Calculated properties

| Crystal | Symmetry | Method | Mean Co-site bond distance (CN = 12) [Å] |
|---|---|---|---|
| Co₂CuAl₅ | Pm | r2SCAN meta-GGA | 2.623 |
| Ru₂RhCo | P2/m | r2SCAN meta-GGA | 2.626 |